* ScHfTi₄ (space group P6̄): RPA@r2SCAN (remark: doubtful: the cell and its end members may not have kept one structure) formation energy referenced to the P6̄2m phases of ScTi₅ and ScHf₅ 17.05 meV atom⁻¹